Calculated properties

## Al(N(CH3)2)2(EtCp) adsorbed on Al/Ir-terminated IrAl(110)
detailed balance with unit sticking on rev-vdW-DF2 results
remark: this method missed its lab check on binding energies
log10 k$_{des}$(200 °C) in s⁻¹: -16.3
log10 k$_{des}$(300 °C) in s⁻¹: -9.7
log10 k$_{des}$(400 °C) in s⁻¹: -5.1

## baddeleyite-type hafnia, sulfur substituting for oxygen (S$_\text{O}$), -1 charge state, spin-1/2, at the O site with 3 Hf neighbors at an average distance of 2.08 Å, near-C1 symmetry
DD-PBE0 on HSE06 geometries results
combined contribution of all hafnium atoms to the net spin magnetisation: 0.67 electrons
combined contribution of all oxygen atoms to the net spin magnetisation: 0.32 electrons
combined contribution of all sulfur atoms to the net spin magnetisation: 0.01 electrons

## amorphous phase of In-Ga-Zn-O with 5:1:6 cation stoichiometry, H atom (neighbours In at 2.01 Å (which has 5 O), In at 2.02 Å (5 O); nearest O at 2.58 and 2.76 Å) at an O vacancy holding two H (charge 0; as two H on metals; the missing O was bonded to 3 In; nearest metals In at 2.0 Å, In at 2.4 Å, In at 2.5 Å, In at 2.6 Å and In at 3.1 Å)
HSE06 on r2SCAN geometries results
remark: such values missed their lab check, which had only other elements; a learned potential made the glass; includes a lasting rearrangement of the glass
C_Q(²H): 0.042 MHz
quadrupole asymmetry parameter η: 0.21

## gaseous AlF3(PMe3), name: trifluoro(trimethylphosphine)aluminium
ωB97M-V//ωB97X-D3(BJ) results
P 3p character of the orbital vacated on vertical ionization: 46 %
F 2p character of the orbital vacated on vertical ionization: 19 %
C 2p character of the orbital vacated on vertical ionization: 11 %
H 1s character of the orbital vacated on vertical ionization: 9 %
P 3s character of the orbital vacated on vertical ionization: 5 %
root-mean-square radius of the orbital emptied on vertical ionisation: 2.0 Å

## β-Si$_{3}$N$_{4}$(0001) slab carrying 6.0 OH and 6.0 NH surface groups per nm², reaction O-H* + Hf(MeCp)2Me(OMe) → O-Hf(MeCp)2Me* + MeOH (Hf(MeCp)2Me(OMe) = methoxo(methyl)bis(methylcyclopentadienyl)hafnium), 1.50 nm² supercell
r2SCAN+rVV10 results
remark: the slab has a lower form
newly formed Hf-O bond length in the product: 2.05 Å

## Al(dmap)(CH3)2 adsorbed on Al/Ni-terminated NiAl(110), dmap: 1-dimethylamino-2-propoxide
rev-vdW-DF2 results
adsorption-induced change in zero-point energy: 0 eV
net atoms-in-molecules (AIM) charge of the adsorbate: -0.32 e
ΔΦ (after minus before adsorption) at one adsorbate per 1.64 nm²: -0.74 eV
largest harmonic frequency of the adsorbed species: 3026 1/cm

## the gas-phase dissociation InCl(OtBu) → In(OtBu) + Cl
ωB97M-V//ωB97X-D3(BJ) results
remark: not checked against measurements
bond dissociation energy (BDE) at 0 K: 2.07 eV

## HfI$_{4}$ on Mo(110) bearing a (2×1) half layer of O at threefold sites, molecular adsorption, coverage 0.89 nm⁻²
r2SCAN+rVV10 results
shortest interfacial I-Mo bond, adsorbate I to substrate Mo: 2.88 Å
shortest interfacial Hf-O bond, adsorbate Hf to substrate O: 2.01 Å
largest Hf-I bond length change upon adsorption: 0.360 Å

## gas-phase dissociation Ge(OMe)2 → Ge(OMe) + OCH3
PBE0-D3(BJ)//ωB97X-D3(BJ) results
remark: not checked against measurements
bond dissociation energy (BDE) at 0 K: 3.76 eV

## amorphous phase of In-Ga-Zn-O with 4:2:3 cation stoichiometry, In atom (with a share of the trapped electrons; neighbours O at 2.13, 2.31, 2.35 and 2.35 Å; nearest metal Zn at 2.99 Å; 1.78 Å from the defect) at an O vacancy (charge 0; the missing O was bonded to 3 In and 1 Zn; nearest metals In at 1.8 Å, Zn at 1.8 Å, In at 2.5 Å, In at 3.1 Å and Zn at 3.6 Å)
r2SCAN results
remark: not checked against measurements; a learned potential made the glass; with the core hole its sign may differ
initial-state In 1s core-level shift (CLS) from the mean In binding energy in the defect-free film: 0.54 eV
defect-induced initial-state shift in the In 1s binding energy of the same atom: 0.20 eV

## elementary step Al(C$_{2}$H$_{5}$)$_{2}$Br* + * → Al(C$_{2}$H$_{5}$)$_{2}$* + Br* on Al$_{3}$Ti(110) with Al termination
harmonic transition-state theory on r2SCAN+rVV10//rev-vdW-DF2 results
remark: the same calculation in rev-vdW-DF2 missed its lab check on barriers; only an estimate, as no saddle converged; a reactant or product has no intact minimum
log10 k$_{b}$ (s⁻¹ per site, unit coverages) at 300 °C: 12.3

## reaction RuCp2* → Ru(cyclo[CCHCHCHCH])(Cp)* + H* on Ru(0001) precovered with 1.9 (Cp) per nm², surface cell area 1.59 nm²
r2SCAN+rVV10//rev-vdW-DF2 results
remark: the same calculation in rev-vdW-DF2 missed its lab check on clean surfaces' barriers; any barrier to entering the layer is left out; the top lies below the separated reactants or products
transition-state level on the energy profile, with the gas-phase reactant as zero: -0.81 eV